When the first transition state for Si-N bond breaking in aqueous etching of SiCN (cluster model Si(CH2SiH3)(OH)2-NHSiH3, H2O attack assisted by H3PO4) (3 further explicit waters, etchant at 1 mol/L, associative path; at this point: Si-O forms) is calculated with B3LYP-D4/C-PCM, the internuclear distance of the scissile Si–N bond to the leaving group is 1.914 angstrom, the magnitude of the unstable-mode frequency is 76 cm^-1, the length of the forming Si–O bond is 2.385 angstrom and the entering group–reaction centre–leaving group angle is 177 degrees.
When the second intermediate in the aqueous cleavage of the Si-N bond of Si(NH2)2-NH in the ring Si(NH2)2NH(SiH2NH)2 (a cluster model of silicon nitride) by F⁻ (3 further explicit waters, etchant at 1 mol/L, associative path; at this point: adduct) is calculated with B3LYP-D4/C-PCM, the internuclear distance of the scissile Si–N bond to the leaving group is 1.759 angstrom, the internuclear separation R(Si–F) of the new bond is 1.733 angstrom and the angle between the newly formed bond and the leaving-group bond is 91 degrees.